We ran PBEsol on r2SCAN+rVV10 geometries on 180° domain wall on (010) in ferroelectric orthorhombic Pca2_1 Hf0.5Zr0.5O2 with Te substituted for Hf at the wall (wall: locally Pbca with tetragonal pattern reversed and polar layers in register, cation order: alternating planes along c, charge: 0, defect position: (0, 0, 0) in nonpolar parent cell, wall area per defect: 53 Å², wall motion: O crosses cation plane) (remark: not checked against measurements) and found that its domain-wall step barrier through the defect, easier direction is 0.689 eV, its domain-wall step barrier through the defect, harder direction is 0.806 eV, its overall DW propagation barrier across the defect site (easier direction) is 0.844 eV, its overall activation energy for the domain wall to cross the defect, harder direction is 0.871 eV and its pristine-wall migration barrier for the same area of wall is 0.729 eV.

When the gas-phase dissociative ionization e⁻ + RuCp(SiH3)(CO) → RuCp(CO)⁺ + SiH3 + 2 e⁻ is calculated with r2SCAN-D4//ωB97X-D3(BJ) (remark: not checked against measurements), the thermodynamic threshold (T = 0 K) is 9.98 eV.

We ran RPBE//r2SCAN+rVV10 on the removal of one surface atom as IrCl3(g) on initially bare Ir(111), after adsorbing 5.2 Cl per nm² (0.76 nm² cell) (remark: not checked against measurements; an upper bound) and found that its removal energy at the easiest site found, with any ligands taken from the surface is 4.86 eV.

When the reaction Ni(CO)4* → Ni(CO)3* + CO* on Al/Ni-terminated NiAl(110) precovered with 5.3 CH3 per nm² (simulation cell of 0.94 nm² in the surface plane) is calculated with harmonic transition-state theory on r2SCAN+rVV10//rev-vdW-DF2 (remark: the same calculation in rev-vdW-DF2 missed its lab check on clean surfaces' barriers; counts from the reactant's rearranged layer; the top may be too high, as its layer is in a higher form than the reactant's; any barrier to entering the layer is left out; may be too fast, as any rise to the separated fragments isn't counted), the log₁₀ of the reaction probability per gas-surface collision at 300 °C, without blocking by the layer is -1.2.

When dicarbonyl(cyclopentadienyl)(ethyl)ruthenium adsorbed on a full inhibitor layer of (dimethylamino)trimethylsilane (bound by SiMe3(NMe2) + H* → SiC3H9* + C2H7N; 0.7 per nm²) on methylated a-SiO2 representing SiOCH, with surface densities of 2.8 nm⁻² for Si-CH3 and 1.4 nm⁻² for OH (1.45 nm² slab cell, gas phase at 10 Pa) is calculated with transition-state theory on r2SCAN+rVV10 (remark: not checked against measurements; one patch of a glass that a learned potential made; the slab may have a lower form; with estimated vibrations), the log₁₀ of the equilibrium fractional surface coverage of the undissociated molecule at 250 °C, reactions excluded is -8.9.

We ran ωB97M-V//ωB97X-D3(BJ) on the gas-phase dissociation CoCl2(NCMe) → CoCl(NCMe) + Cl (NCMe: acetonitrile) (remark: not checked against measurements) and found that its 0 K bond dissociation energy is 3.47 eV.

We ran TASK on r2SCAN geometries on Si3Ge:As (P-4m2, [As] = 2.5×10²⁰ cm⁻³, 2.08% of Ge sites) (neutral dopants arranged periodically in an ordered alloy, fixed undoped r2SCAN cell, without spin-orbit interaction) (remark: the same calculation in HSE06 missed its lab check; the sampled k-points may miss some valleys) and found that its EF − EV is 1.003 eV, its electron Drude effective mass is 0.448 m0 and its intraband plasma frequency is 0.880 eV.

When the first intermediate in the aqueous cleavage of the Ge-Ge bond of GeH2F-GeH3 (a cluster model of germanium) by HF2⁻ (3 further explicit waters, etchant at 1 mol/L, associative path; at this point: adduct) is calculated with ωB97M-V/SMD//B3LYP-D4, the Wiberg bond index (WBI) for the Ge-Ge bond to the departing group is 0.97, the intrinsic atomic orbital partial charge on the central germanium atom is 0.75 e and the IAO charge on the leaving Ge is 0.24 e.

We ran r2SCAN+rVV10 on HfO2:Sr (tetragonal P42/nmc, 6.25 cat.% Sr, compensating V_O at 3.12% of O sites, dopants sequentially filling adjacent cation planes ⊥ polar-phase c axis) (σ = 0, Hf30Sr2O62 supercell) (remark: the tetragonal cell is distorted, and is tetragonal only on average) and found that its effective CN of Sr is 7.6, its mean bond length of strontium atoms is 2.516 Å, its effective CN of Hf is 6.6, its mean bond length of hafnium atoms is 2.131 Å, its effective CN of O is 3.3 and its mean bond length of oxygen atoms is 2.136 Å.

We ran PBE0-D3(BJ) on gaseous [Mg(OSiMe3)2]2 and found that its dipole moment is 0.02 D, its HOMO eigenvalue is -7.29 eV, its calculated HOMO-LUMO separation is 6.19 eV, its zero-point correction is 1214.8 kJ/mol, its standard molar entropy S°_m(298 K) is 975 J/(mol K) and its strongest IR band position (harmonic) is 1076 cm^-1.

We ran RPBE on a dangling bond on an N atom bonded to two Ga and one Al, near Si3N4/polar-Al0.25Ga0.75N interfaces (1.0 Å into the Al0.25Ga0.75N from interface 2, the N face, (000-1), of Al0.25Ga0.75N against Si3N4, total charge 0, reaction: N-H + H′2 → N-H′ + HH′) (remark: one path at one site in one model; an end point may not be fully relaxed; more than one step, with one saddle converged; not checked against measurements) and found that its ETS − [E(neutral passivated site) + E(H2, gas)] is 2.83 eV.

When the gas-phase oxidative addition of NH3 to CuI to form CuH(NH2)I is calculated with transition-state theory with Eckart tunneling on r2SCAN-D4//ωB97X-D3(BJ) (remark: the same calculation in ωB97M-V missed its lab check on rates; needs a change of spin, so may be far slower; may be far slower at low pressure; the pair may be trapped as a complex; a path in another spin may be far faster), the common logarithm of the limiting high-pressure second-order rate constant in cm³/(molecule·s) at 100 °C via the triplet pathway is -39.6, the common logarithm of the limiting high-pressure second-order rate constant in cm³/(molecule·s) at 200 °C via the triplet pathway is -33.9, the common logarithm of the limiting high-pressure second-order rate constant in cm³/(molecule·s) at 300 °C via the triplet pathway is -30.0 and the common logarithm of the limiting high-pressure second-order rate constant in cm³/(molecule·s) at 400 °C via the triplet pathway is -27.2.

When NO2⁻ formation by electron attachment to gas-phase HONO with loss of a neutral hydrogen atom (parent molecule: nitrous acid) is calculated with PBE0-D3(BJ)//ωB97X-D3(BJ) (remark: not checked against measurements), the thermodynamic threshold (T = 0 K) is 1.01 eV.

When the reaction aniline → NHPh* + H* (by N-H scission, opening one of the surface's Si-Si bonds) on Cl-passivated Si(100)-2×1 with each dimer atom bonded to one Cl (1.18 nm² slab cell, gas phase at 10 Pa) is calculated with transition-state theory on optB88-vdW//r2SCAN+rVV10 (remark: r2SCAN+rVV10 missed its lab check on sticking probabilities; with estimated vibrations), the log10 of the rate constant from the adsorbed state in s⁻¹ at 250 °C is -2.7.

We ran GGA-PBEsol on wurtzite GaN with 8.33% La on the cation sublattice ((0001) film under +3% biaxial strain, one quasirandom Ga44La4N48 supercell, lowest of the unconstrained polarization-reversal paths found, 48 f.u. reversed) (remark: not checked against measurements) and found that its activation barrier for ferroelectric switching is 71.7 meV per formula unit.

We ran r2SCAN-D4//ωB97X-D3(BJ) on the gas-phase dissociation Ge(CH2Ph)Cl3 → GeCl3 + CH2Ph (remark: not checked against measurements) and found that its 0 K bond dissociation energy is 2.52 eV.

We ran LAK on antiperovskite InLa3N in Pm-3m (r²SCAN geometry) (remark: without dispersion, so weakly bound layers or chains may lie too far apart) and found that its ρλ at constant λ is 25.8 ×10⁻¹⁶ Ω m².

We ran PBE0-D3(BJ)/SMD//B3LYP-D4 on the aqueous cleavage of the Y-O bond of Y(OH)F(H2O)-OY(OH)2(H2O) (a cluster model of Y2O3) by acid hydrolysis with H3O⁺ (3 further explicit waters, etchant at 1 mol/L, hydrolysis) (remark: this method missed its lab check; includes the metal's uptake of water; the metal may hold too few waters; forms with a further bridge, which can be much lower, were left out) and found that its Gibbs free energy of association of the separated reactants into the reactant complex at 25 °C is -104.6 kJ/mol, its relative Gibbs free energy of the Y–O cleavage TS at 25 °C (separated reactants = 0) is -60.2 kJ/mol and its G_rel of the product complex (25 °C, reference: infinitely separated reactants) is -76.0 kJ/mol.

When CH3OH* dissociation to CH2OH* + H* on Br/Mo(110) with 6.2 Br atoms/nm² (simulation cell of 1.12 nm² in the surface plane) is calculated with harmonic transition-state theory on rev-vdW-DF2 (remark: this method missed its lab check on clean surfaces' barriers; any barrier to entering the layer is left out), the log₁₀ of the reaction probability per gas-surface collision at 300 °C, without blocking by the layer is -5.5.

When an isolated neutral K–Ti atom pair (lowest state found, referenced to the free atoms) is calculated with scalar-relativistic LDA (remark: not checked against measurements), the interatomic potential energy U(r) at r = 0.2 Å is 8059.6 eV, the interatomic potential energy U(r) at r = 0.25 Å is 5139.3 eV, the interatomic potential energy U(r) at r = 0.3 Å is 3378.7 eV, the interatomic potential energy U(r) at r = 0.35 Å is 2311.5 eV, the interatomic potential energy U(r) at r = 0.4 Å is 1629.8 eV and the interatomic potential energy U(r) at r = 0.45 Å is 1179.2 eV.

We ran PW6B95-D3(BJ)//ωB97X-D3(BJ) (ωB97X-V for some structures) on the gas-phase silylation Ni(acac)2 + SiH4 → Ni(SiH3)(acac) + Hacac (Hacac: acetylacetone (enol), acac: acetylacetonate) (remark: not checked against measurements; the saddle lies below the separated products; a ground state's spin is unsure) and found that its enthalpy barrier at 298 K with respect to the free reactants on the triplet potential energy surface is 139.9 kJ/mol.

When a surface Zr atom (bonded to 6 O, and to Cl of the adsorbate; 1.2 Å below the adsorbate-free surface's top heavy atom; one of 4 alike) beside the adsorbed product of the step HfCl4 → HfCl3* + Cl* on ZrO2(-111) (monoclinic, clean surface) (adsorption density 0.75 nm⁻²) is calculated with r2SCAN ΔSCF on r2SCAN+rVV10 geometries (remark: its lab check passed, but had no case like this; the product may have lower forms; less sure for a transition metal in a compound), the Zr 3d5/2 binding energy shift relative to the substrate peak is 0.16 eV, the Zr 3d5/2 BE shift from the substrate line (initial-state part only) is 0.16 eV and the final-state (screening) contribution to the Zr 3d5/2 binding energy shift from the substrate line is 0.00 eV.

When AuZr2 in I4/mmm (r²SCAN geometry) is calculated with r²SCAN (remark: the lattice has imaginary phonons at 295 K in one or more functionals), the a-axis ρ₀λ figure of merit in the constant-mean-free-path approximation is 19.5 ×10⁻¹⁶ Ω m², the (ρ₀λ)_c, constant mean free path is 21.0 ×10⁻¹⁶ Ω m² and the resistivity scaling figure of merit ρλ (constant-λ approximation, from orientation-averaged σ) is 20.0 ×10⁻¹⁶ Ω m².

We ran HSE on Sn on In's site next to Zn on Ga's site in InGaZnO4 in P2/m (Ga and Zn ordered in rows, charge +1, spin 1/2, on the In site with 6 O at a mean 2.19 Å, about Cs symmetry, nucleus: O with 3 Zn at 1.97 to 1.98 Å and 1 Ga at 2.00 Å, 2.61 Å from the atom with the most spin) and found that its ¹⁷O A-tensor eigenvalue of smallest magnitude is 3.01 MHz, its ¹⁷O HFC principal value Aii (second largest in magnitude) is 3.05 MHz, its largest-magnitude principal value of the ¹⁷O hyperfine tensor is -40.0 MHz and its core-polarisation term of the isotropic ¹⁷O HFCC is 12.1 MHz.

When an isolated neutral Ca–Sr atom pair (lowest state found, referenced to the free atoms) is calculated with scalar-relativistic Hartree-Fock (remark: not checked against measurements), the interatomic potential energy U(r) at r = 3.25 Å is 0.728 eV, the interatomic potential energy U(r) at r = 3.5 Å is 0.502 eV, the interatomic potential energy U(r) at r = 3.75 Å is 0.302 eV and the interatomic potential energy U(r) at r = 4 Å is 0.130 eV.

We ran transition-state theory with Eckart tunneling on CCSD(T)//ωB97X-D3(BJ) on the gas-phase addition WOCl4 + BH3 → WH(BH2O)Cl4 (remark: not checked against measurements; may be far slower at low pressure; its basis overbinds saddles with such heavy atoms, so the barrier is probably too low) and found that its log10 k_HPL at 100 °C (k in cm³/molecule/s) is -14.5, its log10 k_HPL at 200 °C (k in cm³/molecule/s) is -14.1, its log10 k_HPL at 300 °C (k in cm³/molecule/s) is -13.8 and its log10 k_HPL at 400 °C (k in cm³/molecule/s) is -13.6.

We ran r²SCAN on Al-doped, O-deficient tetragonal HfO2 (P42/nmc) with Al on 6.25% of cation sites and compensating vacancies on 1.56% of O sites (epitaxially strained to the (111) plane of the polar phase at -3% biaxial strain, in its own lowest-energy orientation, single Hf30Al2O63 SQS) (remark: not checked against measurements; the tetragonal cell is distorted, and is tetragonal only on average) and found that its calculated energy gap (counting any defect levels) is 4.7 eV.

We ran ωB97M-V//ωB97X-D3(BJ) on the gas-phase dissociative electron attachment e⁻ + B(O)H → BH⁻ + O (remark: not checked against measurements) and found that its thermodynamic threshold (T = 0 K) is 9.44 eV.

When an O atom (bonded to 2 In, 1 Ga and 1 Zn; 2.75 Å from the defect) at interstitial H (charge +1; as a hydroxyl; nearest metals In at 2.6 Å, Ga at 2.6 Å, In at 2.7 Å, Ga at 2.8 Å and In at 2.8 Å) in amorphous indium gallium zinc oxide with an atomic ratio of In:Ga:Zn = 2:1:1 is calculated with r²SCAN (remark: not checked against measurements; a learned potential made the glass; without the cell's charged background, about 0.2 eV higher per unit of positive charge; with the core hole its sign may differ), the O 1s binding energy shift without final-state effects, relative to the O average in the defect-free film is -0.06 eV and the O 1s BE shift (initial state only, same atom, defective minus pristine) is -0.03 eV.

We ran GGA-PBEsol on Cr on B's site in cubic BAs in F-43m (neutral, 3 unpaired electrons) (remark: from a small supercell, whose images affect the defect strongly; rough, as an atom is too loosely held to be harmonic) and found that its on-site IFC of Cr (softest axis) is 14.4 eV/Å², its on-site force constant of Cr along the intermediate principal axis is 14.4 eV/Å² and its largest eigenvalue of the on-site force-constant matrix of Cr is 19.6 eV/Å².

When an O atom (bonded to 2 In and 1 Ga at 1.85 to 2.14 Å) in amorphous indium gallium zinc oxide with an atomic ratio of In:Ga:Zn = 2:2:1 (defect-free quenched configuration #7) is calculated with r2SCAN with semicore states (remark: such values missed their lab check; a learned potential made the glass), the C_Q(¹⁷O) is 6.24 MHz.

When In_Mo defect in a free-standing 2H-MoTe2 monolayer is calculated with rev-vdW-DF2 (remark: a lower bound, as the guest's own compounds aren't counted; not checked against measurements), the neutral defect formation energy under Mo-rich conditions, with μ_In referenced to solid In is 3.19 eV and the neutral defect formation energy under Te-rich conditions, with μ_In referenced to solid In is 2.66 eV.